compound & space group & system & functional & strain normal to the (0001) plane [%] \\
\hline
Bi$_{2}$SbSe$_{3}$ & P3m1, trigonal & (0001) biaxial strain, ε = +2% & PBE+D3(BJ) & -2.270 \\
LaLuO$_{3}$ & P3m1, trigonal & (0001) biaxial strain, ε = -1% & PBEsol & 1.176 \\
SnGe$_{2}$Si$_{7}$ & R3m, rhombohedral & (0001) biaxial strain, ε = +1.5% & PBE & -0.558 \\
Sc$_{2}$InGaO$_{6}$ & R3, rhombohedral & (0001) biaxial strain, ε = -0.75% & PBEsol & 0.723 \\
Ba4Ta2O9 & P63/m & +2.4% biaxial strain in the (0001) plane & PBEsol & -2.753 \\
Mg$_{2}$GeSiO$_{6}$ & R3, rhombohedral & (0001) biaxial strain, ε = -3.6% & PBEsol & 1.970 \\
Sn$_{2}$CGe & P6$_{3}$mc, hexagonal & (0001) biaxial strain, ε = -1% & PBEsol & 0.553 \\
SnHf$_{3}$O$_{8}$ & P3m1, trigonal & (0001) biaxial strain, ε = +1.5% & LDA & -2.093 \\
CuPt-ordered InGaP$_{2}$ & R3m, rhombohedral & (0001) biaxial strain, ε = +1.5% & PBEsol & -0.795 \\
HfMo5CN5 & P3m1 & -2.25% biaxial strain in the (0001) plane & PBE & 1.208 \\
OsAgS3 & R3c & +1% biaxial strain in the (0001) plane & PBE & -1.810 \\
In3Ga2AsSb4 & R3m & -2.4% biaxial strain in the (0001) plane & PBEsol & 1.490 \\